{"compound": "bare Al(111)", "system": "C atom (bonded to 3 H and C; one of 2 alike) of intact adsorbed AlMe2(OiPr), coverage 0.91 per nm²", "method": "r²SCAN ΔSCF on r²SCAN+rVV10 geometries", "remark": "not checked against measurements", "initial-state part of the C 1s shift (relative to C bonded to 3 H and C in gaseous AlMe2(OiPr), after adding the adsorbate-free surface's work function) [eV]": 0.79}